DFT results

Ga7As5Sb2 (Cm); GGA-PBEsol; calculated HOMO-LUMO energy gap ΔE$_{HL}$ 0.000 eV
Mg$_3$BN$_3$ (P4/mmm), B-site Cu, 1 in 8; r²SCAN; calculated HOMO-LUMO energy gap ΔE$_{HL}$ 0.000 eV
GaIn$_4$NAs$_4$ (I-4), neutral In-on-As antisite defect, 30-atom cell; LDA; calculated HOMO-LUMO energy gap ΔE$_{HL}$ 0.000 eV
Al$_2$Ga$_5$Sb$_7$ (P1), neutral missing Sb atom (site 1 of 4), 28-atom cell; HSE06; calculated HOMO-LUMO energy gap ΔE$_{HL}$ 0.000 eV
InGa5AlSb7 (Cm), neutral Sb-on-Ga antisite (site 4 of 5), 28-atom cell; HSE06; calculated HOMO-LUMO energy gap ΔE$_{HL}$ 0.000 eV
CsCOF$_3$ (P2$_1$/c), neutral missing F atom (2-fold site), 24-atom cell; BLYP; calculated HOMO-LUMO energy gap ΔE$_{HL}$ 1.454 eV
B3 BeSe, Be-site Rh, 1 in 27; HISS; calculated HOMO-LUMO energy gap ΔE$_{HL}$ 2.063 eV; net spin magnetization integrated over the cell 3 μB; maximum local spin moment 1.855 μB
InAlAsSb (P3m1), neutral Al-on-Sb antisite, 36-atom cell; HSE06; calculated HOMO-LUMO energy gap ΔE$_{HL}$ 0.000 eV
Nb$_3$TaP$_4$ (P1), Ta-site Hf, 1 in 4; HSE06; calculated HOMO-LUMO energy gap ΔE$_{HL}$ 0.000 eV
Hg$_3$CdTe$_4$ (R3m); HSE03; calculated HOMO-LUMO energy gap ΔE$_{HL}$ 0.000 eV
ReTl$_2$Br$_6$ (C2/m), Br-site Se (site 1 of 2), 1 in 24; HSE06 (remark: not the ground state); calculated HOMO-LUMO energy gap ΔE$_{HL}$ 1.130 eV; net spin magnetization integrated over the cell 11 μB; maximum local spin moment 2.211 μB
SnRu (Pm-3m), neutral H in an interstitial position, 32-atom cell; HSE06 (remark: doubtful: the moment doesn't fit the electron count, so bands are partly filled on this k-mesh); calculated HOMO-LUMO energy gap ΔE$_{HL}$ 0.000 eV; net spin magnetization integrated over the cell 0.500 μB; maximum local spin moment 0.242 μB
chalcopyrite CuGaTe2 (I-42d), Ge substituting for Ga, 25% Ge; r2SCAN+D3(BJ); calculated HOMO-LUMO energy gap ΔE$_{HL}$ 0.000 eV
Al$_3$Ga$_5$P$_5$As$_3$ (Pm), neutral Ga-on-As antisite defect (site 1 of 3), 32-atom cell; HSE06; calculated HOMO-LUMO energy gap ΔE$_{HL}$ 0.000 eV; maximum local spin moment 0.000 μB
CuAu-type InCuS$_2$, Cu-site Bi, 1 in 8; SOGGA; calculated HOMO-LUMO energy gap ΔE$_{HL}$ 0.000 eV
GaIn$_6$As$_7$ (Cm), As-site Te (site 3 of 7), 1 in 21; HSE06; calculated HOMO-LUMO energy gap ΔE$_{HL}$ 0.000 eV